HfMoTa2Si4 in Pmmm; GGA-PBEsol; lowest Γ-point phonon frequency excluding acoustic modes (imaginary reported as negative): -95.40 cm^-1
CdS3SeZn3 in Pmm2, #25; PET-OMAD-S (machine-learned potential); lowest Γ-point phonon frequency excluding acoustic modes (imaginary reported as negative): 55.89 cm^-1
Ag4BaSn in F-43m, #216; PET-OMat-S (machine-learned potential); lowest Γ-point phonon frequency excluding acoustic modes (imaginary reported as negative): 52.27 cm^-1
NbPd5Si in P4/mmm, #123; PET-OMat-S (machine-learned potential); lowest Γ-point phonon frequency excluding acoustic modes (imaginary reported as negative): 100.7 cm^-1